First-principles data

[PBEsol] HfZr2Ti3N6 (space group #1), neutral Zr vacancy defect (site 2 of 2), 36-atom cell, from the pure elements: defect formation enthalpy ΔHf = 3.0 eV
[MACE-MPA-0 (machine-learned potential)] Mg3CdZn2O6 (space group #8), neutral Cd-on-Zn antisite (site 1 of 2), 36-atom cell, from the pure elements: defect formation enthalpy ΔHf = 1.0 eV
[PBEsol] wulfenite (PbMoO4), neutral Pb vacancy defect, 24-atom cell, from the pure elements: defect formation enthalpy ΔHf = 5.2 eV
[PBE] SiO2 (space group Pna21), neutral O vacancy (site 1 of 2), 24-atom cell, O-rich: defect formation enthalpy ΔHf = 5.0 eV
[RPBE] YPtBi (space group #160), neutral O at an interstitial site, under -1.5% of biaxial strain in the (111) plane, 24-atom cell, from the pure elements (remark: doubtful: it includes the strain energy of another functional's geometry): defect formation enthalpy ΔHf = -1.0 eV
[r2SCAN] SnSi11 (space group #146), neutral Si vacancy defect (site 7 of 7), 24-atom cell, Si-rich: defect formation enthalpy ΔHf = 4.0 eV
[PET-MAD-S 1.6 (machine-learned potential)] Ru3Pt5 (space group #12), neutral Ru-on-Pt antisite (next to 7 Pt and 5 Ru), 24-atom cell, Ru-rich: defect formation enthalpy ΔHf = 0.0 eV
[SevenNet-l3i5 (machine-learned potential)] Na3ZrF8 (space group #63), neutral Na vacancy defect (site 2 of 2), 24-atom cell, from the pure elements: defect formation enthalpy ΔHf = 6.0 eV
[MACE-MPA-0+D3(BJ) (machine-learned potential)] Sc3AlN4 (space group #12), neutral N vacancy defect (next to 2 Al and 4 Sc), 32-atom cell, from the pure elements: defect formation enthalpy ΔHf = 3.4 eV
[PBEsol] Cr3Si-type Zr3Hg, neutral N at an interstitial site, 32-atom cell, Hg-rich: defect formation enthalpy ΔHf = -1.8 eV
[MACE-MPA-0 (machine-learned potential)] Al2O3 (space group #160), neutral O vacancy defect (site 1 of 3), 35-atom cell, O-rich: defect formation enthalpy ΔHf = 6.1 eV
[MS2] GeSi2C2Sn (space group P3m1), neutral Si-on-Sn antisite, 24-atom cell, from the pure elements (remark: doubtful: it includes the strain energy of another functional's geometry): defect formation enthalpy ΔHf = -0.8 eV
[PBEsol] CaZn2P2 (space group #164), neutral H at an interstitial site, 30-atom cell, from the pure elements: defect formation enthalpy ΔHf = 1.5 eV
[r2SCAN+SOC] InCu7O4 (space group #12), neutral Cu vacancy defect (site 3 of 4), 24-atom cell, from the pure elements (remark: doubtful: it includes the strain energy of another functional's geometry): defect formation enthalpy ΔHf = 0.6 eV
[r2SCAN] tetragonal LaC2, neutral O at an interstitial site, 24-atom cell, C-rich: defect formation enthalpy ΔHf = -3.0 eV
[SevenNet-l3i5 (machine-learned potential)] K2ZrO3 (space group #62), neutral O vacancy defect (next to 2 Zr), 24-atom cell, from the pure elements: defect formation enthalpy ΔHf = 6.1 eV
[PET-MAD-S 1.6+D3(BJ) (machine-learned potential)] W3MoSSe7 (space group #156), neutral Se vacancy defect (site 4 of 7), 36-atom cell, from the pure elements: defect formation enthalpy ΔHf = 3.4 eV
[PET-OMAD-S (machine-learned potential)] TiZnTe4 (space group #10), neutral Te vacancy defect (4-fold site), 24-atom cell, from the pure elements: defect formation enthalpy ΔHf = 1.0 eV
[MACE-MPA-0 (machine-learned potential)] LaHg2 (space group P6/mmm), neutral O interstitial, under -1% of biaxial strain in the (0001) plane, 36-atom cell, La-rich: defect formation enthalpy ΔHf = -3.9 eV
[r2SCAN] GeSi3O8 (space group #65), neutral Si-on-Ge antisite, 48-atom cell, from the pure elements: defect formation enthalpy ΔHf = -3.2 eV
[PET-OMat-S (machine-learned potential)] Sc2InAlN4 (space group #156), neutral Sc-on-Al antisite, 32-atom cell, from the pure elements: defect formation enthalpy ΔHf = -1.3 eV
[PBE+D3(BJ)] W2S3Se (space group #164), neutral Se-on-S antisite (site 2 of 3), 36-atom cell, from the pure elements: defect formation enthalpy ΔHf = 0.6 eV
[PBE] MoPt2Si3 (space group #26), neutral Pt vacancy defect (5-fold site), 24-atom cell, from the pure elements (remark: doubtful: it includes the strain energy of another functional's geometry): defect formation enthalpy ΔHf = 2.2 eV
[PET-OMAD-S (machine-learned potential)] ZrTi2 (space group P6/mmm), neutral Ti vacancy, 36-atom cell, Zr-rich: defect formation enthalpy ΔHf = 1.6 eV
[LAK] Sn4GeSeTe4 (space group #8), neutral Ge self-interstitial, 30-atom cell, from the pure elements (remark: doubtful: it includes the strain energy of another functional's geometry): defect formation enthalpy ΔHf = 3.2 eV
[MACE-MPA-0 (machine-learned potential)] InAlPAs (space group #160), neutral As-on-In antisite, 28-atom cell, from the pure elements: defect formation enthalpy ΔHf = 1.6 eV
[SevenNet-0 (machine-learned potential)] AuCu3-type ScIn3 (space group #221), neutral Sc vacancy defect, 32-atom cell, In-rich: defect formation enthalpy ΔHf = 0.2 eV
[LDA] Te-I, neutral O at an interstitial site, 27-atom cell, from the pure elements (remark: doubtful: it includes the strain energy of another functional's geometry): defect formation enthalpy ΔHf = -1.1 eV
[PBEsol] AlB2-type MnB2 (space group P6/mmm), neutral B vacancy, 24-atom cell, Mn-rich: defect formation enthalpy ΔHf = 0.1 eV
[PBEsol] Ge5Si (space group #8), neutral Ge-on-Si antisite, under +1.5% of biaxial strain in the (11-20) plane ({110} on the underlying cubic axes), 24-atom cell, Ge-rich: defect formation enthalpy ΔHf = 0.1 eV
[PET-MAD-S 1.6 (machine-learned potential)] Ge5Si9 (space group #160), neutral Ge vacancy defect (site 5 of 5), 42-atom cell, Si-rich: defect formation enthalpy ΔHf = 3.0 eV
[PET-MAD-S 1.6 (machine-learned potential)] PtPdSe4 (space group P21/c), neutral Pd vacancy, 24-atom cell, from the pure elements: defect formation enthalpy ΔHf = 2.0 eV